Calculated properties

crystal & symmetry & functional & average volume per atom [A^3/atom] \\
\hline
YOsPO & P4/nmm & r²SCAN & 16 \\